Calculated properties

Formula; Symmetry; Case; Method; Remark; Result; measured
Na4Ag4Se2TeS; I4mm; -; LDA; -; "mass per unit volume 5.642 g/cc; mean nearest-neighbor separation 2.770 Å; a 5.906 Å; unit-cell edge length c 14.20 Å; mean interatomic distance between tellurium and its 9 nearest neighbouring atoms 2.917 Å; mean interatomic distance between sulfur and its 9 nearest neighbouring atoms 2.858 Å"; -
Si4Ge3Sn; P3m1; Sb substituting for Si (next to 4 Si), 1 in 16; PBEsol; -; substitution energy 0.58 eV; -
SnSi4Ge5; Cm; neutral Ge vacancy (site 3 of 5), 30-atom cell; LAK; -; density of electronic states g(E) within roughly 0.4 eV on either side of the Fermi level 0.169 states/eV per atom; -
Ta2NbC3; P-3m1; neutral Nb vacancy, 24-atom cell; PBEsol; -; density of electronic states g(E) within roughly 0.4 eV on either side of the Fermi level 0.282 states/eV per atom; -
Mo (001); -; 9.5 Å thick film; LDA; -; work function φ 4.17 eV; work function 4.53 eV (bcc, single crystal, (001) face)
Ge5STe4 (010); Cm; 6.1 Å thick film; PET-OMat-S (machine-learned potential); -; surface energy 0.34 J/m^2; -
H2FeO2; P-3m1; 2D sheet, 3L; rev-vdW-DF2; -; largest single-site spin moment (m_max) 3.609 μB; -
TaN; -; (11-20)-oriented film, approx. thickness 10 Å, Nb instead of the outermost Ta; PBE; -; work function φ 4.00 eV; -
BiSbSeTe2; -; neutral tellurium-site vacancy (site 3 of 4) in a sheet, simulation box of 20 atoms; HSE06@PBE; doubtful; ionization potential (IP) 4.99 eV; -
FeSb2 (010); Pnnm; 16.1 Å thick film; r2SCAN; doubtful; density of electronic states g(E) within roughly 0.2 eV on either side of the Fermi level 0.313 states/eV per atom; -
TiNbRu4Al2; R-3m; (10-10) surface, 6.3 Å film; PBE; -; work function φ 4.20 eV; -
Hf2TiCN2; P3m1; neutral N vacancy (site 1 of 4), 36-atom cell, from the pure elements; PBE; -; E_f 2.87 eV; -
c-BN (110); -; 9.0 Å thick film; PBE; -; surface energy 2.80 J/m^2; -
GeSiO4; C2221; (110) surface, 15.2 Å film; PBE; -; CBM depth below vacuum 4.12 eV; -
TiSnS4; P2/m; sheet, 1 layer; PBE+D3(BJ); -; formation energy -0.80 eV per atom; -
HfZrP2Cl2; Pm; 2D sheet, 1L nanosheet; LDA; doubtful; ionization potential (IP) 6.73 eV; -
MgZn4SSe4; Cm; -; PW91; -; "calculated largest gap near E_F 1.317 eV; calculated energy of the lowest unoccupied state relative to the highest occupied state 1.317 eV"; -
TeSe; C2; -; r²SCAN+D3(BJ); -; formation energy -0.02 eV per atom; -
Al4GeO8; C2/m; -; LDA; doubtful: it includes the strain energy of another functional's geometry; formation energy -3.12 eV per atom; -
alpha-Si3N4; -; neutral silicon-site vacancy (site 2 of 2), simulation box of 28 atoms; PBE; -; "average displacement of first-nearest-neighbor atoms away from the defect site 0.134 Å; largest atomic shift in the host crystal 0.297 Å"; -
Sr; -; (10-10)-oriented film, approx. thickness 11 Å, Ba instead of the outermost Sr; r2SCAN; -; work function φ 2.37 eV; -
NaCl-type LuS (110); -; 11.3 Å thick film; PBE+D3(BJ); -; work function φ 3.11 eV; -
GaGeTe; -; neutral tellurium-site vacancy in a sheet, simulation box of 24 atoms; r2SCAN; doubtful; ionization potential (IP) 4.87 eV; -
L10 PtFe (110); P4/mmm; 9.5 Å thick film; PBEsol; -; surface energy 2.54 J/m^2; -